With r2SCAN+rVV10, we obtain for the reaction Ti(NMe2)4 → Ti(NMe2)3* + NMe2* (Ti(NMe2)4 = tetrakis(dimethylamido)titanium) at a full inhibitor layer of bis(dimethylamino)dimethylsilane (bound by SiMe2(NMe2)2 → SiC6H17N2* + ½ H2; 1.9 per nm²), less one molecule per cell, on clean Ru(0001) (1.57 nm² cell) (remark: the inhibitors move aside, over an unknown barrier) a Bader charge of the reacting Ru atom at the transition state of -0.07 e, a Bader charge of the reacting Ti atom at the transition state of 1.85 e and a Bader charge of the reacting N atom at the transition state of -1.13 e.
With PBEsol + Boltzmann transport with a constant mean free path, we obtain for RuTaTe<sub>4</sub> in Pmn2<sub>1</sub>, #31 (r2SCAN structure, axes a < b < c) (remark: the same calculation in r2SCAN missed its lab check; without dispersion, so weakly bound layers or chains may lie too far apart; a component's sign depends on the scattering that is assumed; so anisotropic that a polycrystal's value can lie far from the mean) a weak-field ordinary Hall coefficient at 295 K with the magnetic field along the a axis of 40.9 ×10⁻¹⁰ m³/C, an ordinary Hall effect (OHE) coefficient in a weak b-axis magnetic field at 295 K (negative for electrons) of 9.76 ×10⁻¹⁰ m³/C, a R<sub>H</sub> (ordinary, B → 0, B ∥ c, T = 295 K, negative if electron-like) of 3.76 ×10⁻¹⁰ m³/C and an orientation-averaged normal Hall coefficient at 295 K (low field, negative for n-type conduction) of 18.1 ×10⁻¹⁰ m³/C.
With ωB97M-V//ωB97X-D3(BJ), we obtain for gaseous Al(O2CH)3 (name: tris(formato)aluminium) (remark: not checked against measurements; the ion is at best metastable) an electron affinity (adiabatic, anion rearranged) of -0.15 eV and a vertical detachment energy of the isomerized anion of 2.48 eV.
With HISS + transition-state theory with r2SCAN prefactors, we obtain for amorphous indium tin oxide (In:Sn = 9:1 in atomic ratio) with interstitial hydrogen (153-atom sample no. 5) (remark: a learned potential made the glass; the activation energy is too high, to judge by measurements) a common logarithm of the defect's diffusion coefficient in cm² s⁻¹, charge state +1, 100 °C of -16.0, a common logarithm of the defect's diffusion coefficient in cm² s⁻¹, charge state +1, 200 °C of -13.1, a common logarithm of the defect's diffusion coefficient in cm² s⁻¹, charge state +1, 300 °C of -11.3 and a common logarithm of the defect's diffusion coefficient in cm² s⁻¹, charge state +1, 400 °C of -10.1.
With optB88-vdW//rev-vdW-DF2, we obtain for CH4 adsorbed on N-terminated ε-TaN(10-11) (remark: the same calculation in rev-vdW-DF2 missed its lab check) an E<sub>ads</sub> (negative if bound) of -0.46 eV.
Calculations on gaseous GaFCl2 (name: dichlorofluorogallium) with ωB97M-V//ωB97X-D3(BJ) yield a Cl 3p contribution to the hole orbital after ionisation without geometry relaxation of 99 % and an RMS radius of the orbital vacated by vertical ionization of 2.1 Å.
Calculations on rutile-phase TiO<sub>2</sub> containing 2 Al in place of Ti and 1 vacant O site per 8 formula units (lowest arrangement found, (100) film at -1% biaxial strain, space group P1) with GGA-PBEsol (remark: not checked against measurements) yield a strain energy E<sub>strain</sub> relative to the zero-stress cell of 5.4 meV per formula unit and a ⟨σ<sub>∥</sub>⟩ (tension positive) of -2.8 GPa.
Calculations on polar orthorhombic HfO<sub>2</sub> (space group Pca2_1) with 3.12% of the cations replaced by Lu and 3.12% by Nb (stress-free, one quasi-random Hf30LuNbO64 cell, single domain, axis 1 the long one and 3 along the polarization as counted from fluorite) with LDA (remark: not checked against measurements) yield a piezoelectric coefficient d<sub>33</sub> of -2.5 pm/V, a piezoelectric coefficient d<sub>31</sub> of -1.6 pm/V, a piezoelectric coefficient d<sub>32</sub> of -1.8 pm/V, a piezoelectric coefficient d<sub>15</sub> of -1.7 pm/V, a piezoelectric coefficient d<sub>24</sub> of 7.7 pm/V and an effective piezoelectric coefficient d33,f of a clamped film along c of -3.67 pm/V.
With ωB97M-V//ωB97X-D3(BJ), we obtain for the gas-phase ion-pair formation e⁻ + C2F5CH=CH2 → C2F5⁻ + C2H3⁺ + e⁻ (parent molecule: 3,3,4,4,4-pentafluoro-1-butene) (remark: not checked against measurements) a thermochemical threshold E<sub>th</sub>(0 K) of 11.09 eV.
With LDA on r2SCAN+rVV10 geometries, we obtain for the 6-cation-layer α-Ga<sub>2</sub>O<sub>3</sub>(10-10) slab (corundum, R-3c) in vacuum (indexed on a 5.0 × 5.0 × 13.4 Å cell, bare) (remark: not checked against measurements) a surface energy per unit area (mean of both faces) of 1.83 J/m2, an energy relative to the bulk β (C2/m) phase of 633.1 meV per cation, an energy of the crystal that it was cut from relative to the bulk β (C2/m) phase of -6.1 meV per cation and an absolute difference in E<sub>vac</sub> between the top and bottom surfaces of 0.00 eV.
Calculations on the gas-phase dissociation Hf(OMe)3(SMe)⁺ → Hf(OMe)3⁺ + SMe with ωB97M-V//ωB97X-D3(BJ) (remark: not checked against measurements) yield a dissociation energy at 0 K of 1.82 eV.
Calculations on the appearance of O⁺ from gaseous ZrOCl under electron impact (co-products: ZrCl + 2 e⁻) with B2GP-PLYP-D3(BJ)//ωB97X-D3(BJ) (remark: not checked against measurements; a ground state's spin is unsure) yield a thermochemical threshold E<sub>th</sub>(0 K) of 21.72 eV.
With transition-state theory on r2SCAN+rVV10, we obtain for the reaction MoO2Cl2 → MoO2Cl* + Cl* at a full inhibitor layer of acetylacetone (enol) (bound by Hacac → C5H7O2* + ½ H2; 3.4 per nm²), less one molecule per cell, on clean TiN(100) (1.78 nm² cell, gas at 10 Pa) (remark: not checked against measurements; from a constrained structure, not a true saddle; its electronic state is in doubt; the adsorbed precursor is ionized, so this holds only at about one per cell; the rate leaves out the wait in a deeper state, so may be far too fast; the top may be a constrained point on the way into the layer; with estimated vibrations) a log10 of the site-normalised net rate (s⁻¹) at 250 °C, parallel reactions not considered of 4.2, a log10 of the site-normalised net rate (s⁻¹) at 400 °C, parallel reactions not considered of 4.2 and a log10 of the site-normalised net rate (s⁻¹) at 550 °C, parallel reactions not considered of 4.1.
Calculations on a F interstitial in zincblende InP (charge -1, no free-carrier scattering, 1e20 defects/cm³) with r2SCAN + T-matrix and Boltzmann transport (remark: this method missed its lab check on dopants that give free carriers; the defect's scattering is probably a little low) yield a lattice thermal conductivity κ<sub>L</sub> at 300 K for a boundary mean free path of 20 nm of 4.24 W/(m·K), a lattice thermal conductivity κ<sub>L</sub> at 300 K for a boundary mean free path of 100 nm of 10.0 W/(m·K) and a lattice thermal conductivity κ<sub>L</sub> at 300 K for a boundary mean free path of 1000 nm of 21.4 W/(m·K).
With PBEsol on HSE06 geometries, we obtain for a defect pair of Sn on a lattice site and a H interstitial in diamond cubic Si (charge 0, spin 1/2, about C3v symmetry, nucleus: H with 1 Si at 1.56 Å, part of the defect, 4.39 Å from the atom with the most spin) (remark: this charge is never the stable one; sensitive to the k-mesh) a net unpaired spin inside the atomic Voronoi polyhedron of 0.037 electrons.
Calculations on an isolated neutral Co–Se atom pair (lowest electronic state found, head-on collision, by centre-of-mass energy) with scalar-relativistic LDA (remark: not checked against measurements) yield a minimum internuclear distance at a collision energy of 1 eV of 1.563 Å, a minimum internuclear distance at a collision energy of 3 eV of 1.513 Å, a minimum internuclear distance at a collision energy of 10 eV of 1.391 Å, a minimum internuclear distance at a collision energy of 30 eV of 1.218 Å, a minimum internuclear distance at a collision energy of 100 eV of 0.991 Å and a minimum internuclear distance at a collision energy of 300 eV of 0.785 Å.